Calculated properties

* NiCO₃ (P6₃22, no. 182): HSE06 calculated smallest valence-to-conduction band separation at the same k-point 5.03 eV, density ρ 4.25 g/cm³, decomposition energy (negative if stable) 83 meV per atom [measured: NiCO3 (rhombohedral, R-3c): density 4.389 g/cm³]
* SiP2O7 (R-3): HSE06 calculated smallest valence-to-conduction band separation at the same k-point 8.71 eV
* NiTiB₆N₆F₆ (P312, no. 149): HSE06 calculated smallest valence-to-conduction band separation at the same k-point 1.73 eV
* HfRu₂Se₆ (P3m1, no. 156): r²SCAN+rVV10 calculated smallest valence-to-conduction band separation at the same k-point 0.24 eV
* ordered BaTe₀.₂S₀.₈ (R3̄m, no. 166): r²SCANh calculated smallest valence-to-conduction band separation at the same k-point 2.66 eV, density ρ 4.47 g/cm³, decomposition energy (negative if stable) 20 meV per atom
* Sc₂AlN₃ (Imm2, no. 44): r2SCAN calculated smallest valence-to-conduction band separation at the same k-point 0.38 eV
* W5O2N6 (P63/mmc): HSE06 calculated smallest valence-to-conduction band separation at the same k-point 0.28 eV, density ρ 12.19 g/cm³, decomposition energy (negative if stable) 1 meV per atom
* Zn₃VO₅ (Pmn2₁, no. 31): r²SCAN+U calculated smallest valence-to-conduction band separation at the same k-point 0.44 eV
* MgGa₂TiO₆ (P3̄m1, no. 164): r2SCAN calculated smallest valence-to-conduction band separation at the same k-point 1.08 eV
* MgCN2 (R-3m): r²SCANh calculated smallest valence-to-conduction band separation at the same k-point 5.89 eV, density ρ 2.47 g/cm³, decomposition energy (negative if stable) -316 meV per atom
* Ge₃MoO₆ (Ia3̄, no. 206): r²SCAN+U calculated smallest valence-to-conduction band separation at the same k-point 2.83 eV
* Zn₂GaMoO₅ (P6₃/mmc, no. 194): r²SCAN+U calculated smallest valence-to-conduction band separation at the same k-point 1.52 eV
* Ca₂Ga₂O₅ (Ima2, no. 46): r²SCANh calculated smallest valence-to-conduction band separation at the same k-point 3.91 eV, density ρ 4.61 g/cm³, decomposition energy (negative if stable) 7 meV per atom
* MnZrSe₃ (Fddd, no. 70): r²SCAN+rVV10 calculated smallest valence-to-conduction band separation at the same k-point 0.76 eV
* LaYAl₂O₆ (R32, no. 155): r2SCAN calculated smallest valence-to-conduction band separation at the same k-point 5.09 eV
* Zn2PN3 (Cmc21): HSE06 calculated smallest valence-to-conduction band separation at the same k-point 4.97 eV
* BaMn3FeF11 (R3): HSE06 calculated smallest valence-to-conduction band separation at the same k-point 3.09 eV
* Cd2VO3(PO4) (P21): HSE06 calculated smallest valence-to-conduction band separation at the same k-point 4.67 eV, calculated band gap with SOC 4.47 eV
* K2VO(SO4)2 (Cc): r²SCAN+U+rVV10 calculated smallest valence-to-conduction band separation at the same k-point 2.70 eV
* NaMgIrH₆ (F4̄3m, no. 216): HSE06 calculated smallest valence-to-conduction band separation at the same k-point 5.15 eV, calculated band gap with SOC 4.61 eV
* Be₂B₂O₅ (Cmc2₁, no. 36): HSE06 calculated smallest valence-to-conduction band separation at the same k-point 9.73 eV
* SrScRhS₄ (P2₁/m, no. 11): r2SCAN calculated smallest valence-to-conduction band separation at the same k-point 1.60 eV
* BaFeTe₃ (P1̄, no. 2): r2SCAN calculated smallest valence-to-conduction band separation at the same k-point 0.46 eV
* Mn₂SBr₂ (I4̄m2, no. 119): r²SCAN+rVV10 calculated smallest valence-to-conduction band separation at the same k-point 2.92 eV
* In4As3P (P-43m): HSE06 calculated smallest valence-to-conduction band separation at the same k-point 0.66 eV
* BaSrCu₂S₃ (P2₁2₁2₁, no. 19): HSE06 calculated smallest valence-to-conduction band separation at the same k-point 2.45 eV, density ρ 4.66 g/cm³
* Y₂FeS₄ (R3̄m, no. 166): r²SCAN+rVV10 calculated smallest valence-to-conduction band separation at the same k-point 1.00 eV
* Hf₃Ni₃Bi₄ (I4̄3d, no. 220): HSE06 calculated smallest valence-to-conduction band separation at the same k-point 1.00 eV, calculated band gap with SOC 0.66 eV
* Ca₃TbAlTi₃O₁₂ (Ia3̄, no. 206): B3LYP (remark: 4f levels left out) calculated smallest valence-to-conduction band separation at the same k-point 6.04 eV, calculated band gap with SOC 5.96 eV
* Li₄SnTe₄ (Aea2, no. 41): HSE06 calculated smallest valence-to-conduction band separation at the same k-point 1.98 eV, density ρ 4.01 g/cm³, decomposition energy (negative if stable) 10 meV per atom
* CuHfVO5 (P-1): r2SCAN calculated smallest valence-to-conduction band separation at the same k-point 0.28 eV
* ilmenite-type MnVO₃ (P1̄, no. 2): r²SCANh calculated smallest valence-to-conduction band separation at the same k-point 1.94 eV, density ρ 4.89 g/cm³, decomposition energy (negative if stable) 9 meV per atom